First-principles data

Calculations on a C vacancy near the interface of SiO2 on the polar faces of 4H-SiC (3.8 Å into the 4H-SiC from interface 1, the Si face, (0001), of 4H-SiC against SiO2) with HISS (remark: one site in one model; the same calculation in HSE06 missed its lab check) yield a +2/+1 trap level above the valence band edge of 4H-SiC of 1.73 eV, a +1/0 trap level above the valence band edge of 4H-SiC of 1.96 eV, a 0/-1 trap level above the valence band edge of 4H-SiC of 3.03 eV and a -1/-2 trap level above the valence band edge of 4H-SiC of 3.03 eV.